GGA-PBEsol gives a (0 1 0)-oriented In5AgLa6 surface [Cmmm] (8.2 Å thick) a surface energy of 0.86 J/m².
r²SCAN+SOC gives the (100) surface of Sr2Pt2Al3 [C2/m] (9.7 Å film) (remark: doubtful: it includes the strain energy of another functional's geometry) a surface energy of 1.07 J/m².
r²SCAN+SOC predicts that a (1 1 0)-oriented WVNb2 surface [Fm-3m] (9.0 Å thick) has a surface energy of 2.56 J/m².
HISS+SOC gives a (0 1 0)-oriented PbGe2F6 surface [C2/m] (6.9 Å thick) (remark: doubtful: it includes the strain energy of another functional's geometry) a surface energy of -0.04 J/m².
r2SCAN meta-GGA gives a (0 0 1)-oriented Al2NiLu surface [Cmcm] (10.2 Å thick) a surface energy of 1.97 J/m².
BEEF-vdW gives a (1 0 0)-oriented CuLa3 surface [Imm2] (5.4 Å thick) (remark: doubtful: it includes the strain energy of another functional's geometry) a surface energy of 0.92 J/m².
r2SCAN meta-GGA gives a (0 1 0)-oriented Zn3Hg2Se4Te surface [R3m] (4.2 Å thick) a surface energy of 0.21 J/m².
GGA-PBEsol predicts that a (1 1 0)-oriented AgV2O6 surface [P-1] (9.9 Å thick) has a surface energy of 0.39 J/m².
GGA-PBEsol predicts that a (1 0 0)-oriented Pt4Mo surface [I4/m] (6.2 Å thick) has a surface energy of 2.92 J/m².
HSE06 hybrid DFT predicts that a (0 1 0)-oriented Fe3B4 surface [Immm] (4.4 Å thick) (remark: doubtful: it includes the strain energy of another functional's geometry) has a surface energy of 2.61 J/m².
HSE06 hybrid DFT predicts that a (1 0 0)-oriented TlLu2F7 surface [Cmmm] (13.7 Å thick) has a surface energy of 0.37 J/m².
GGA-PBEsol gives a (0 0 1)-oriented ScSeS surface [C2/m] (15.1 Å thick) a surface energy of 0.38 J/m².
As measured, Sn (I41/amd) has a mean surface energy of 0.685 J/m² (in Sn vapour, wire stretching). HSE06 hybrid DFT gives a (0001)-oriented hcp Sn surface (21.3 Å thick) (remark: doubtful: it includes the strain energy of another functional's geometry) a surface energy of 0.40 J/m².
PET-OMAD-S (machine-learned potential) gives a (1 0 0)-oriented Al2In3As4Sb surface [Imm2] (8.5 Å thick) a surface energy of 0.56 J/m².
DFT-LDA gives a (0 0 1)-oriented HfO2 surface [Pbcn] (10.4 Å thick) (remark: doubtful: it includes the strain energy of another functional's geometry) a surface energy of 1.90 J/m².
HSE06 hybrid DFT predicts that a (1 1 0)-oriented CuNi5 surface [P4/mmm] (3.5 Å thick) (remark: doubtful: it includes the strain energy of another functional's geometry) has a surface energy of 1.39 J/m².
MS-PBEl predicts that the (11-20) surface of LaNiSb [P63/mmc] (10.9 Å film) (remark: doubtful: it includes the strain energy of another functional's geometry) has a surface energy of 1.11 J/m².
PET-OMat-S (machine-learned potential) gives the (0 0 1) facet of ullmannite (NiSbS) (11.7 Å thick) a surface energy of 0.40 J/m².
rigid-ion Morse (force field) predicts that a (1 0 0)-oriented NiBaO2 surface [Cmcm] (11.3 Å thick) has a surface energy of 1.55 J/m².
r2SCAN meta-GGA gives a (0 0 1)-oriented ZnNiAs surface [P4/nmm] (22.1 Å thick) a surface energy of 0.99 J/m².
vdW-DF3-opt2 gives the (11-20) surface of LaYCu2O4 [P-3m1] (5.5 Å film) (remark: doubtful: it includes the strain energy of another functional's geometry) a surface energy of 1.02 J/m².
GGA-PBEsol predicts that a (1 1 0)-oriented GaZnRhIr surface [F-43m] (4.2 Å thick) has a surface energy of 2.08 J/m².
r2SCAN meta-GGA predicts that a (11-20)-oriented Ga2Au2CaSr surface [P-3m1] (6.8 Å thick) has a surface energy of 1.03 J/m².
HSE06 hybrid DFT predicts that the (010) surface of Ba8Au2P [C2/m] (9.9 Å film) (remark: doubtful: it includes the strain energy of another functional's geometry) has a surface energy of 0.30 J/m².